- ordered Si0.5Ge0.5 (R3m): WC (remark: doubtful: it includes the strain energy of another functional's geometry) energy relative to the ordered P4322 structure 1.788 meV per atom